Simulation summary

Calculations on the etch step (*Si)3SiF + CF2(g) → (*Si)2SiF-CF2-*Si (CF2 inserting into the Si-Si back bond) on Si(111) with one F on each top Si atom (surface unit cell of 1.15 nm²) with RPBE//r²SCAN+rVV10 (remark: not checked against measurements) yield an adsorption energy before reaction (negative if bound) of 0.33 eV and a reaction energy (from the separated reactants to the product) of -0.10 eV.

Calculations on the etch step (*NH)(*O)2SiF + HCl(g) → (*O)2SiClF···*NH2 (HCl adding across the Si-N back bond; NH in place of one of the site's O neighbours) on hydroxylated (101) surface of α-cristobalite SiO2 with 4.9 single silanol groups nm⁻² (surface unit cell of 1.63 nm²) with r²SCAN+rVV10 (remark: not checked against measurements) yield an adsorption energy before reaction (negative if bound) of -0.36 eV, a reaction energy (from the separated reactants to the product) of 0.27 eV and a reaction energy (from the separated reactants to the product, at the best site found) of 0.01 eV.

Calculations on the reaction SiH3Cl(g) → SiH2Cl* + H* (dissociative adsorption) at neighbouring atoms of two dimers in one row (bare Ge and bare Ge) on clean Si(001) 2×1 (surface cell area 2.36 nm²) with HSE06-D3(BJ)//r²SCAN+rVV10 (remark: not checked against measurements) yield an adsorption energy before reaction (negative if bound) of -0.54 eV.

Calculations on the reaction Ge2H6(g) + H* → GeH3* + GeH4(g) (exchange with a surface group; the molecule's Ge atom gives one of its own H atoms to the leaving group, and takes the surface's) at a surface Ge atom on H-covered Ge(110) (1.36 nm² cell) with ωB97M-V//r²SCAN+rVV10 with a CCSD(T) cluster correction (remark: not checked against measurements) yield an adsorption energy before reaction (negative if bound) of -0.31 eV, a reaction energy (from the separated reactants to the separated products) of -0.27 eV, a reaction energy (from the separated reactants to the adsorbed products, before desorption) of -0.45 eV and a desorption energy of the gaseous product of 0.18 eV.